Computed values

Crystal  Symmetry  System  Theory  Remark  Result
a-Al2O3 slab with 7.2 surface OH per nm²  -  MoO2Cl2 adsorbed on a full inhibitor layer of trichloro(propyl)silane (bound by Si(nPr)Cl3 + H* → SiC3H7Cl2* + HCl; 2.7 per nm²), less one molecule per cell,, 1.11 nm² cell  transition-state theory on optB88-vdW//r2SCAN+rVV10  not checked against measurements; one patch of a glass that a learned potential made; the slab has a lower form; with estimated vibrations  Ea(molecular desorption, 400 °C) in the Arrhenius rate law 1.12 eV; base-10 logarithm of the rate constant for desorption of the intact molecule in s⁻¹ at 250 °C 7.6; base-10 logarithm of the rate constant for desorption of the intact molecule in s⁻¹ at 400 °C 10.0; base-10 logarithm of the rate constant for desorption of the intact molecule in s⁻¹ at 550 °C 11.5
bare Ru(0001) slab  -  bis(cyclopentadienyl)ruthenium adsorbed on a full inhibitor layer of acetic acid (bound by AcOH → C2H3O2* + ½ H2; 7.6 per nm²), less one molecule per cell,, 1.57 nm² cell  transition-state theory on r2SCAN+rVV10  not checked against measurements; with estimated vibrations  Ea(molecular desorption, 250 °C) in the Arrhenius rate law 0.39 eV; log10 of the desorption prefactor of the molecularly adsorbed species in s⁻¹ at 250 °C 16.3; base-10 logarithm of the rate constant for desorption of the intact molecule in s⁻¹ at 150 °C 11.6; base-10 logarithm of the rate constant for desorption of the intact molecule in s⁻¹ at 250 °C 12.5; base-10 logarithm of the rate constant for desorption of the intact molecule in s⁻¹ at 350 °C 13.1
atomic Cl on the stepped Ir(211) surface  -  1.4 Cl atoms/nm², most stable site  rev-vdW-DF2  -  wavenumber ν̃ of the lowest of three localised chlorine vibrations in a static lattice 65 cm^-1; Cl local vibrational mode (LVM) frequency, middle of three, host frozen 182 cm^-1; highest of three vibrational eigenfrequencies with only the Cl atom free to move 276 cm^-1
β-Si3N4(0001) with 6.0 NH2 and 6.0 NH per nm²  -  band of the rock of CH3 bonded to N (the highest in wavenumber of 3 such; 3 modes per cell) at the reacting site after the step N-H* + Hf(NMe2)4 → N-Hf(NMe2)3* + HNMe2, 1.5 nm² cell  DFT-PBEsol  such values missed their lab check in r2SCAN+rVV10; the product may have lower forms  intensity-weighted average harmonic wavenumber 1211 cm^-1
ZrO2:Ti (12.5 cat%) in the monoclinic P21/c phase  -  clamped to the polar phase's (111) plane at -2% biaxial strain, in its own lowest orientation, one quasi-random Zr28Ti4O64 cell  DFT-r2SCAN  not checked against measurements; the monoclinic phase is strongly distorted  theoretical electronic band gap (counting any defect levels) 3.59 eV
reaction Mo(acac)3(g) + 15/4 CH3OH(g) → Mo(s) + 39/4 CO(g) + 9 CH4(g)  -  acac: acetylacetonate  ωB97M-V with measured sublimation enthalpies  this method missed its lab check  reaction enthalpy at 298 K 2.29 eV
surface reaction CH3CH2CH2(ads) → CH3CH2CH(ads) + H(ads) on C49-TiSi2(021) with Si termination (lattice parameters a < c < b)  -  -  RPBE//rev-vdW-DF2  not checked against measurements  energy of reaction with all species adsorbed separately 0.58 eV
α-quartz O2Si  P3_221  Cu at an interstitial site, charge +2, spin 1/2, about C1 symmetry, nucleus: Cu with 4 O at 1.89 to 2.26 Å, part of the defect and with the most spin  DFT-HSE06  -  Voronoi atomic spin population ρ 0.781 electrons; spin-up minus spin-down s occupation in the atom's PAW sphere 0.026 electrons; p-orbital spin population in the atom's PAW sphere -0.001 electrons; d-orbital spin population in the atom's PAW sphere 0.758 electrons
sixth intermediate in the aqueous cleavage of the Si-N bond of Si(NH2)3-NHSi(CH3)3 (a cluster model of SiCN) by H3PO4  -  3 further explicit waters, etchant at 1 mol/L, associative path; at this point: adduct  B3LYP-D4/C-PCM  -  r(Si–N_leaving) 1.770 Å
gaseous NbFCl3  -  name: trichlorofluoroniobium  binary-encounter-Bethe (BEB) theory on Hartree-Fock orbitals with an ωB97M-V threshold  not checked against measurements; Hartree-Fock's electronic state may differ from DFT's  total electron ionization cross section at 10 eV 0.131 Å²; total electron ionization cross section at 12 eV 0.287 Å²; total electron ionization cross section at 15 eV 1.10 Å²; total electron ionization cross section at 20 eV 4.21 Å²; total electron ionization cross section at 30 eV 8.58 Å²; total electron ionization cross section at 50 eV 12.3 Å²
W(110) (clean surface)  -  Cl atom (bonded to H, and to W of the surface) of intact adsorbed HCl, coverage 0.88 per nm²  RPBE ΔSCF on r2SCAN+rVV10 geometries  its lab check passed, but had no case like this; at best metastable, as a reacted form is lower  chlorine 2p3/2 electron binding energy below the Fermi level after calibration against a single experimental peak 200.70 eV
a free-standing (111) film of 5 cation layers cut from polar orthorhombic (Pca21) ZrO2  -  polar axis c, at -1.5% biaxial strain, bare  r2SCAN on r2SCAN+rVV10 geometries  not checked against measurements  relative energy of the identically strained bulk counterpart (unstrained monoclinic P21/c bulk taken as zero) 74.2 meV per cation; vacuum level offset ΔE_vac (positive polar face minus negative polar face) -1.96 eV
single Mo atom adsorbed on clean TaC(100)  -  -  transition-state theory on RPBE with r2SCAN+rVV10's prefactor  the same calculation in r2SCAN+rVV10 missed its lab check on barriers  hop frequency per pathway in the easiest direction at 25 °C 1.2e+08 s⁻¹; hop frequency per pathway in the easiest direction at 100 °C 7.7e+08 s⁻¹; hop frequency per pathway in the easiest direction at 250 °C 6.6e+09 s⁻¹; hop frequency per pathway in the easiest direction at 400 °C 2.2e+10 s⁻¹
NTi  Fm-3m  bound H–vacancy pair, with the vacancy on the N site,  DFT-r2SCAN  not checked against measurements  log₁₀ cv for 50% H trapping at 100 °C (cv in vacancies per host atom) -39.4; log₁₀ cv for 50% H trapping at 400 °C (cv in vacancies per host atom) -21.9; log₁₀ cv for 50% H trapping at 800 °C (cv in vacancies per host atom) -13.8
AlCl3 on Ge(100)-(2×1) where every dimer carries one OH on one atom and one H on the other, the OH always on the same side of the row  -  coverage 0.78 per nm², intact  r2SCAN+rVV10  -  shortest Al(adsorbate)-O(surface) bond length 1.81 Å; shortest H···Cl hydrogen-bond distance (surface O-H donor) 2.41 Å; largest Al-Cl bond length change, adsorbed minus free molecule 0.084 Å
gaseous MoMeF⁺  -  cation of: fluoro(methyl)molybdenum  ωB97M-V//ωB97X-D3(BJ)  -  spin multiplicity of the lowest electronic state 4
2H-Se2W  -  Ce at the W position  r2SCAN+rVV10  -  Q_Bader(Ce), q = -1 1.52 e; Q_Bader(Ce), q = -2 1.49 e
gas-phase electron-impact dissociative ionization e + TeO2F2 → TeOF2⁺ + O + 2e  -  -  r2SCAN-D4//ωB97X-D3(BJ)  not checked against measurements  thermochemical threshold at 0 K 12.93 eV
BaPb  Cmcm  r2SCAN structure, axes c < a < b  DFT-HSE06  -  specific Sharvin conductance, (111) plane 0.143 ×10¹⁵ S/m²
(01-12) InF3 surface  -  reaction In* + 3 F* + 3 HI(g) → In vacancy + InI3(g) + 3 HF(g) at a top In atom (originally bonded to 6 F), 1.17 nm² cell  HSE06-D3(BJ)//r2SCAN+rVV10  r2SCAN+rVV10 missed its lab check on which materials etch  overall ΔE per removed atom 1.59 eV
Nb/N co-substituted polar orthorhombic Hf0.5Zr0.5O2, Nb at 6.25% of the cation sublattice and N at 3.12% of the anion sublattice  -  stress-free, one quasi-random Hf15Zr15Nb2O62N2 cell  r2SCAN+rVV10  -  Q_Bader(Nb), mean 2.78 e; Q_Bader(Hf), mean 2.72 e; Q_Bader(Zr), mean 2.69 e; Q_Bader(O), mean -1.35 e; Q_Bader(N), mean -1.58 e
GaN(0001), with three F for every four top Ga atoms  -  etch step *GaF + HF(g) → *GaF-F + H (on 1 N) (HF splitting its H-F bond), at a site where one N atom starts bonded to Ga at 1.95, Ga at 1.95, Ga at 1.95, Ga at 1.97 Å, 1.05 nm² cell  r2SCAN+rVV10  the polar slab has an unscreened field; the saddle covers only a later part of the step  zero-point correction to the activation barrier from the adsorbed state -0.08 eV; ZPVE correction to the saddle-point energy relative to isolated reactants -0.02 eV
(0001) surface of graphite  -  one impact of a neutral 14 eV Ar atom, incident at 60° from the normal, on a line that passes 1.74 Å from C at the top and 1.03 Å from C at the top, slab at 0 K  r2SCAN molecular dynamics  not checked against measurements; one trajectory, not a mean  Ar kinetic energy after reflection 9.43 eV; ratio of outgoing to incoming kinetic energy for scattered argon 67.3 %; off-normal exit angle of the reflected Ar projectile 66 degrees; scattering angle of reflected Ar relative to the incident direction 54 degrees
HfO2  Pca21  interstitial Mo, with the pure elements as reservoirs  DFT-HSE06  a lower state may be missing; a hybrid suits this metal reservoir poorly; not checked against measurements  formation energy ΔEf with the Fermi level at the center of the bandgap 5.21 eV; lowest-formation-energy charge state at midgap 2 e; formation energy at the VBM for charge state +5 -7.01 eV; formation energy at the VBM for charge state +4 -5.63 eV; formation energy at the VBM for charge state +3 -3.63 eV; formation energy at the VBM for charge state +2 -0.86 eV